{"compound": "cubic ordered Cd0.75Hg0.25O", "space_group": "No. 221", "method": "r2SCAN", "D_calc [g/cm³]": 9.340, "mean nearest-neighbor separation [angstrom]": 2.374, "a-axis lattice constant [angstrom]": 4.748, "average nearest-neighbor distance around Cd (CN = 6) [angstrom]": 2.374, "average nearest-neighbor distance around Hg (CN = 6) [angstrom]": 2.374}
{"compound": "rhombohedral ordered YTe0.5S0.5", "space_group": "No. 160", "method": "PBEsol", "lowest zone-center optical phonon frequency (negative if imaginary) [1/cm]": 127.8}
{"compound": "cubic BaMg3O4", "space_group": "No. 221", "method": "LDA (VWN)", "remark": "doubtful: it includes the strain energy of another functional's geometry", "mixing energy relative to MgO and BaO in the Fm-3m structure [meV per atom]": 669.0}
{"compound": "orthorhombic Al3GaP3Sb", "space_group": "No. 25", "system": "with the lattice vectors of GaAl3P3As", "method": "PBEsol", "remark": "doubtful", "static dielectric constant κ": 12}
{"compound": "Ca2SeTe", "space_group": "P4/mmm", "method": "r2SCAN50", "theoretical direct band gap [eV]": 4.952}
{"compound": "monoclinic MoTe6V2", "space_group": "No. 12", "system": "-1.5% [010] uniaxial strain", "method": "HISS", "remark": "doubtful", "mean density of states in a window of roughly ±0.2 eV centred on E_F [states/eV per atom]": 0.198}
{"compound": "BaHfP2O8", "space_group": "C2/m", "system": "+1.5% uniaxial strain along [001]", "method": "r2SCAN", "strain energy [meV per atom]": 0.970, "uniaxial stress σ (positive in tension) [GPa]": 1.396}
{"compound": "A15 Nb3Ge", "space_group": "Pm-3n", "system": "+3% uniaxial strain along [001]", "method": "HISS+SOC", "theoretical E_gap [eV]": 0.0, "lab value": "unstrained Nb3Ge (A15, Pm-3n): band gap 0 eV (a metal, no gap)"}